At the harmonic transition-state theory on r²SCAN+rVV10//rev-vdW-DF2 level, the reaction Ru(C6H6)(tmm)* → Ru(cyclo[CCHCHCHCHCH])(tmm)* + H* on Ru(0001) precovered with 10.1 O per nm² (1.59 nm² cell, tmm: trimethylenemethane) (remark: the same calculation in rev-vdW-DF2 missed its lab check on clean surfaces' barriers; may be too fast, as any rise to the separated fragments isn't counted) shows a log10 of the forward rate constant in s⁻¹ (200 °C) of 4.0, a log10 of the forward rate constant in s⁻¹ (300 °C) of 5.6 and a log10 of the forward rate constant in s⁻¹ (400 °C) of 6.8.
At the transition-state theory on HSE06-D3(BJ)//r²SCAN+rVV10 with a ωB97M-V cluster correction level, the etch step (*N)3Si(NH2) + HCl(g) → (*N)3SiCl + NH3(g) (HCl replacing NH2) on β-Si$_3$N$_4$(10$\bar{1}$0) with a mixed termination of 4.5 NH$_2$ nm⁻² and 4.5 NH nm⁻² (simulation cell of 1.32 nm²) (remark: r2SCAN+rVV10 missed its lab check on barriers; a higher saddle may lie on the way; a lower path may exist; a proton is already shared or passed in the adsorbed state; the saddle covers only a later part of the step) shows a log10 of the rate constant of crossing the barrier in s⁻¹ (from the adsorbed state, 25 °C) of -11.5, a log10 of the rate constant of crossing the barrier in s⁻¹ (from the adsorbed state, 250 °C) of -1.1 and a log10 of the rate constant of crossing the barrier in s⁻¹ (from the adsorbed state, 600 °C) of 4.3.
According to HSE06 ΔSCF on r²SCAN+rVV10 geometries, a C atom (bonded to 2 H and C, and to Ge of the surface; one of 2 alike) of intact adsorbed C2H4 on clean Ge(100)-p(2×2) surface with asymmetric dimers (adsorbed at an areal density of 0.78/nm²) (remark: not checked against measurements) has a core-level C 1s binding-energy shift (relative to C bonded to 2 H and C in gaseous C2H4) of -2.31 eV.
At the PBEsol (partly with r²SCAN force constants) + T-matrix and Boltzmann transport level, Co incorporated on the In sublattice in GaInO$_4$Zn (R3m, No. 160) (ordered host, 1×10²⁰ defects per cm³ in charge state 0) (remark: the same calculation in r2SCAN missed its lab check; the real, disordered material conducts heat much less well) shows a mean phonon-defect scattering rate from the force-constant change alone (0.5 THz) of 0.0067 ns⁻¹, a mean phonon-defect scattering rate from the force-constant change alone (1 THz) of 0.11 ns⁻¹, a mean phonon-defect scattering rate from the force-constant change alone (1.5 THz) of 0.58 ns⁻¹ and a mean phonon-defect scattering rate from the force-constant change alone (3 THz) of 19 ns⁻¹.
According to r²SCAN+rVV10, Ru on Al's site in Al2SbAs (P-4m2) (an ordered alloy) has a distance from the Ru atom to its nearest neighbour, As (charge +1) of 2.41 Å, a displacement of the Ru atom from the lattice site (charge +1) of 0.10 Å, a distance from the Ru atom to its nearest neighbour, As (charge 0) of 2.42 Å and a displacement of the Ru atom from the lattice site (charge 0) of 0.20 Å.
According to rev-vdW-DF2, AlH3(N(CH3)3) adsorbed on Ir(111) precovered with 3.1 acac per nm² (1.61 nm² cell, acac: acetylacetonate) (remark: a bond is so stretched that an adsorbate may be little more than its pieces; the layer rearranges into a higher form than its reference, and a lower one may exist; an adsorbed state may be short-lived; it may split as it lands; the layer has a lower arrangement that the search missed; the search may have missed a lower arrangement of the layer) has a net Bader charge on the adsorbate of 1.62 e, a work function change on adsorption of 0.00 eV and a highest harmonic wavenumber of the adsorbate of 3083 cm-1.
At the G0W0@r²SCAN + r²SCAN+rVV10 relaxation energies level, Pb incorporated on the Cd sublattice in hexagonal CdSe (remark: spin-orbit coupling matters here, and is left out; not converged with the cell's size; not checked against measurements) shows a transition level above valence band (+1/0) of 0.77 eV.
According to B3LYP-D4/C-PCM, the third transition state in the aqueous cleavage of the Si-Si bond of SiF2-Si on an edge of a ten-atom cage cut from silicon and capped with H, as on a (100) face (a cluster model of silicon) by NH2O⁻ (3 further explicit waters, etchant at 1 mol/L, associative path; at this point: H transfer) has a Si-Si distance (bond to the leaving group) of 2.460 Å and a magnitude of the imaginary frequency of 710 cm-1.
At the RPBE//rev-vdW-DF2 level, TiBr4 adsorbed on Al-terminated γ-TiAl(110) precovered with 8.8 CH3 per nm² (in-plane cell area 1.37 nm²) (remark: the same calculation in rev-vdW-DF2 missed its lab check on clean surfaces; the surface itself rearranges; the layer rearranges into a lower form than its reference; the search may have missed a lower arrangement of the layer; may include a further rebuilding of the surface; the layer is metastable; it binds differently on the clean surface) shows a change in adsorption energy from the clean surface (positive if weaker) of 1.51 eV.
At the GGA-PBEsol level, Pd migration by the interstitial mechanism in hexagonal La2O3 (P-3m1) (path: the lowest for long-range travel within one plane, charge +2) (remark: a rival form or path lies close; not checked against measurements) shows a lowest principal value of the saddle's elastic dipole less the ground state's orientation average (positive if it expands the crystal) of -1.6 eV, a middle principal value of the saddle's elastic dipole less the ground state's orientation average (positive if it expands the crystal) of 0.6 eV and a highest principal value of the saddle's elastic dipole less the ground state's orientation average (positive if it expands the crystal) of 12.5 eV.
According to DD-PBE0 on HSE06 geometries, Al incorporated on the Zr sublattice adjacent to N incorporated on the O sublattice in ordered Hf$_{0.5}$Zr$_{0.5}$O$_2$ (Pc, No. 7) (polar orthorhombic phase, Hf and Zr in alternate (001) planes, charge -1, spin 1/2, on the O site with 1 Hf and 2 Zr at a mean 2.11 Å, about C1 symmetry, nucleus: Zr with 6 O at 2.02 to 2.35 Å and 1 N at 2.25 Å, 2.25 Å from the atom with the most spin) has a quadrupole coupling eQVzz/h of ⁹¹Zr of 26.0 MHz and a net spin on the atom (in its Voronoi cell) of -0.008 electrons.
According to optB88-vdW on rev-vdW-DF2 geometries, an ordered monolayer of the phosphonic acid C6H7O3P (R-PO(OH)2 → RPO3H* + H*, R = phenyl, H* on a surface anion) on clean α-Al$_2$O$_3$(1$\bar{1}$02) surface (areal density 2.74 nm⁻², 2-molecule supercell) (remark: not checked against measurements; protons moved, so the layer isn't quite the equation's product) has a reaction energy per molecule (from the uncoated surface and the gas, negative if favourable) of -4.60 eV.
According to r²SCAN+rVV10, a cluster of 3 Au atoms on a MoTe$_2$ monolayer (energetically preferred flat adsorption geometry) (remark: the flat form may be barely stable, or a saddle) has a shortest Au-Au distance within the cluster of 2.62 Å, a shortest distance to a surface Te atom of 2.61 Å, a net Bader charge on the cluster of -0.38 e, a net Hirshfeld spin moment on the cluster of 0.5 μB and an adhesion energy against the free cluster frozen in this shape (positive if bound) of 1.96 eV.
At the r²SCAN ΔSCF level, a Ga atom (neighbours O at 1.83, 1.86 and 1.90 Å; H at 1.58 Å; nearest metal Ga at 3.10 Å; 1.58 Å from the defect) at an O vacancy holding two H (charge +2; as one H on metal and a hydroxyl; the missing O was bonded to 2 Ga and 2 Zn; nearest metals Ga at 1.7 Å, Ga at 2.3 Å, Zn at 2.4 Å, Zn at 2.5 Å and Ga at 3.5 Å) in gallium zinc oxide (amorphous, 2 Ga per 1 Zn) (remark: not checked against measurements; a learned potential made the glass; without the cell's charged background, about 0.2 eV higher per unit of positive charge) shows a core-level Ga 2p binding-energy shift (relative to its element's mean in the defect-free film) of 0.19 eV.
At the PBEsol on HSE06 geometries level, Mg incorporated on the Si sublattice adjacent to Sc incorporated on the Si sublattice in 4H-CSi (P6$_3$mc, No. 186) (4H, charge state -1, S = 1, Si(h) and Si(k) sites, approx. C1 symmetry) (remark: such values missed their lab check; the ground state is unsure; not corrected for spin contamination) shows a zero-field splitting D (spin-spin part only) of -966 MHz and a size of the zero-field splitting E (spin-spin part only) of 161 MHz.
At the r²SCAN level, Al$_3$Ta (I4/mmm, No. 139) (D0₂₂ structure, equibiaxial tensile loading of the (110) plane, plane normal stress-free) shows a strain normal to the plane (at 0.8% biaxial strain) of -0.2 %, a strain normal to the plane (at 2% biaxial strain) of -0.6 %, a strain normal to the plane (at 4% biaxial strain) of -1.0 %, a strain normal to the plane (at 6% biaxial strain) of -1.4 %, a strain normal to the plane (at 8% biaxial strain) of -1.8 % and a strain normal to the plane (at 10% biaxial strain) of -2.2 %.
At the PBEsol on r²SCAN geometries level, Pd on C's site in W2C (P-31m) (the lowest of the inequivalent sites, rich limits set by the pure elements or spontaneous vacancies, ignoring other compounds) (remark: not checked against measurements) shows a solution energy (W-rich, Pd from bulk Pd) of 4.88 eV and a solution energy (C-rich, Pd from bulk Pd) of 5.09 eV.
At the PBEsol on HSE06 geometries level, As incorporated on the Ga sublattice in GaP (charge -1, spin 1/2, about C3v symmetry, nucleus: P with 4 Ga at 2.36 to 2.37 Å, 3.68 Å from the atom with the most spin, mean of 3 alike) (remark: a mean over unlike nuclei or directions; the isotropic part lacks core polarization; in a test radical the isotropic part was over 25% off the all-electron value) shows an isotropic ³¹P hyperfine coupling a of 28.9 MHz and an axial ³¹P hyperfine coupling b (A∥ = a + 2b) of 1.53 MHz.
At the r²SCAN level, ZnO:Al with compensating cation vacancies, layered hexagonal with the layers fixed flat, cation-site fractions 8.33% Al and 4.17% vacant (zero external stress, random alloy modelled by one Zn$_{42}$Al$_4$O$_{48}$ SQS) (remark: not checked against measurements) shows an energy relative to the wurtzite phase of 93.4 meV per formula unit.
According to transition-state theory on r²SCAN+rVV10, the reaction Si-O + H2 → Si-H + H-O of one molecule with one Si-O bond in ordinary-density a-SiO$_2$ constructed with a bond-switching algorithm (attack on Si bonded to 4 O, cleaving one typical 1.61 Å bond to O that bridges 2 Si at 146°) (remark: not checked against measurements; the glass is a bond-switching model; may be several orders of magnitude too high; no tunnelling or back reaction) has a log10 of the rate constant in s⁻¹ (once the molecule is beside the bond, 25 °C) of -29.1 and a log10 of the rate per bond in s⁻¹ (in equilibrium with the gas at 1 bar, 25 °C) of -37.0.
At the r²SCAN level, the 12 non-hydroxyl O atoms (those within 4 Å of the defect) at interstitial H (charge -1; as a hydroxyl; nearest metals In at 2.5 Å, In at 2.6 Å, In at 2.7 Å, In at 2.8 Å and In at 2.9 Å) in amorphous In2O3 (remark: not checked against measurements; a learned potential made the glass; it may ionize in a larger cell; metals trap two of the electrons, and in HSE06 such forms are almost never as stable as charge +1; includes a lasting rearrangement of the glass; without the cell's charged background, about 0.2 eV higher per unit of positive charge) shows a mean initial-state O 1s binding-energy shift (relative to the same atoms without the defect) of 0.10 eV.
According to harmonic transition-state theory on rev-vdW-DF2, Rh(cyclo[C(CHCH$_3$)CHCHCHCH])(chd)* → Rh(chd)* + cyclo[C(CHCH$_3$)CHCHCHCH]* on Rh(211) (chd: 1,3-cyclohexadiene) (remark: this method missed its lab check on barriers; an adsorbate's ring lies on the surface, and has nearly left its metal) has a log10 of the forward rate constant in s⁻¹ (200 °C) of 9.0, a log10 of the forward rate constant in s⁻¹ (300 °C) of 9.6 and a log10 of the forward rate constant in s⁻¹ (400 °C) of 10.0.
According to RPBE, the Σ3 (110) twist grain boundary in bcc Mo (pulled along its normal at 0 K with the lateral lattice held, 39-site bicrystal 2.7 Å across at its narrowest with boundaries 15 Å apart, 450 eV cutoff, strain counted from the clean bicrystal's length, tension positive) has a normal stress (at 0% strain) of -0.1 GPa, a normal stress (at 3% strain) of 10.4 GPa, a normal stress (at 6% strain) of 19.2 GPa, a normal stress (at 9% strain) of 25.6 GPa, a normal stress (at 12% strain) of 30.3 GPa and a normal stress (at 15% strain) of 33.8 GPa.
At the HSE level, Si incorporated on the B sublattice adjacent to a B vacancy in hexagonal BN (at the measured lattice, charge -1, spin 1/2, about C1 symmetry, nucleus: Si with 4 N at 1.64 to 1.92 Å, part of the defect, 4.01 Å from the atom with the most spin) (remark: the isotropic part lacks core polarization) shows an isotropic ²⁹Si hyperfine coupling a of 0.52 MHz and an axial ²⁹Si hyperfine coupling b (A∥ = a + 2b) of 0.31 MHz.